DFT results

| Formula | Space group | Functional | Magnitude of C_Q(In) [MHz] | Highest NQR transition frequency for In [MHz] |
|---|---|---|---|---|
| CoInSn3 | C2/m | r2SCAN | 247 | 40.2 |